At the r2SCAN meta-GGA level, a (010)-oriented surface of monoclinic titanium palladium silicide TiPdSi₂ (No. 11) (7.0 Å film) shows an E_surf of 1.43 J/m^2.